Ru<sub>2</sub>PtAl<sub>3</sub> in Cmmm, neutral vacant ruthenium site (VRu), 24-atom cell; DFT (r2SCAN); average outward displacement of the defect's nearest neighbors -0.019 Å; max. displacement of host atoms 0.042 Å
Ge<sub>3</sub>SeTe<sub>2</sub> in P3m1, (11-20)-oriented surface, 4.1 Å film; PET-MAD-S 1.6 (machine-learned potential); surface formation energy 0.21 J m-2
Ag<sub>2</sub>In<sub>2</sub>Se<sub>3</sub>Te in C2, gallium replacing indium (GaIn), 1 in 8; DFT-PBEsol; energy of substitution -0.08 eV
MnGaSi in I4/mmm, neutral Ga vacancy, 30-atom cell; DFT-PBEsol; electronic DOS in a window of about ±0.4 eV centered on the Fermi energy 0.689 states/eV per atom
Fe<sub>6</sub>AlGe in P-6m2, neutral vacant iron site (VFe) (site 1 of 2), 24-atom cell; hybrid DFT (HSE06); electronic DOS in a window of about ±0.4 eV centered on the Fermi energy 0.376 states/eV per atom; spin polarization near the Fermi level -35.63 %; net spin magnetization integrated over the cell 46.91 Bohr magnetons; maximum local spin moment 3.003 Bohr magnetons
KRhSe2 in P-3m1, (10-10) surface, 16.5 Å film; DFT (LDA) (remark: doubtful: it includes the strain energy of another functional's geometry); surface formation energy 0.61 J m-2
Rh4PtGa5 in P4/mmm, (110) surface, 8.3 Å film; HISS (remark: doubtful: it includes the strain energy of another functional's geometry); surface formation energy 1.55 J m-2
Hf4RuRh3 in I4/mmm, Ta substituting for Hf, 1 in 16; SOGGA; electronic DOS in a window of about ±0.4 eV centered on the Fermi energy 0.802 states/eV per atom
Pt<sub>3</sub>Te<sub>2</sub> in R32, (10-10)-oriented surface, 7.8 Å film; DFT (LDA); vacuum work function 4.91 eV
YTiIr<sub>2</sub>Al in I-4m2; DFT (r2SCAN); lattice parameter along the a axis 4.020 Å; unit-cell edge length c 11.39 Å
Ni5Al in P-62m; HISS; magnetization M 0.50 μB per atom
CdZnS<sub>2</sub> in Pna2<sub>1</sub>, (0 1 0)-oriented surface, 11.9 Å film; DFT-PBEsol; VBM depth below vacuum 6.10 eV
Hf<sub>3</sub>NbCN<sub>2</sub> in I4mm, oxygen replacing carbon (OC), 1 in 5; hybrid DFT (HSE06); electronic DOS in a window of about ±0.4 eV centered on the Fermi energy 0.336 states/eV per atom
Ti<sub>2</sub>Ni<sub>2</sub>Ga in P4/mbm, (1 0 0)-oriented surface, 10.0 Å film; hybrid DFT (HSE06); electronic DOS in a window of about ±0.2 eV centered on the Fermi energy 0.645 states/eV per atom
Rb<sub>3</sub>As<sub>2</sub> in C2/c, barium replacing rubidium (BaRb) (10-fold site), 1 in 18; hybrid DFT (HSE06); electronic DOS in a window of about ±0.4 eV centered on the Fermi energy 0.694 states/eV per atom
Ca<sub>2</sub>Nb<sub>3</sub>O<sub>8</sub> in C2/m; AM05 (remark: doubtful: a missing or small moment may come from starting with too little spin, or none); electronic DOS in a window of about ±0.4 eV centered on the Fermi energy 0.299 states/eV per atom